- ordered Ta0.5Nb0.5P (#156): PBE electronic density of states near the Fermi level (within about 0.4 eV) 0.673 states/eV per atom
- cobalt nickel silicide CoNi3Si8 (#65): r2SCAN electronic density of states near the Fermi level (within about 0.4 eV) 0.186 states/eV per atom
- intermetallic FeCoNi2 (#47): rev-vdW-DF2 (remark: not the ground state) electronic density of states near the Fermi level (within about 0.4 eV) 1.681 states/eV per atom, largest single-site spin moment (m_max) 2.287 μB
- NaBTe2 (Amm2): PBE electronic density of states near the Fermi level (within about 0.4 eV) 0.268 states/eV per atom, highest Γ-point phonon frequency of the simulation cell 680.0 cm⁻¹